Computed values

| compound | space group | functional | result |
|---|---|---|---|
| Ni2IBr3 | P-3m1 | r2SCAN+U+rVV10 | magnitude of m_s(Ni) with SOC 1.59 Bohr magnetons; magnitude of m_s(I) with SOC 0.15 Bohr magnetons |
| trigonal KHgRuCl6 | P312 | r2SCAN+rVV10 | magnitude of m_s(Ru) with SOC 0.71 Bohr magnetons |
| Y2CoPt4Ga3 | P-4m2 | r²SCAN | magnitude of m_s(Co) with SOC 2.00 Bohr magnetons |
| tetragonal RuRh3Pt12 | P4/mmm | r²SCAN | magnitude of m_s(Ru) with SOC 1.51 Bohr magnetons |
| Sc3CoPt | P-1 | r²SCAN | magnitude of m_s(Co) with SOC 0.94 Bohr magnetons |
| monoclinic Rb3Ac2PuS6 | C2/m | r2SCAN+rVV10 | magnitude of m_s(Pu) with SOC 4.60 Bohr magnetons |
| cubic GdYbAg2 | Fm-3m | r²SCAN | magnitude of m_s(Gd) with SOC 7.17 Bohr magnetons |
| monoclinic Ba3BiIr2O9 | C2/c | r²SCAN | magnitude of m_s(Ir) with SOC 0.15 Bohr magnetons |